Simulation summary

1. tetragonal GaReSi (110) (space group P4/nmm), 9.0 Å film: r2SCAN+rVV10 (remark: doubtful: it includes the strain energy of another functional's geometry) surface energy γ 2.44 J/m^2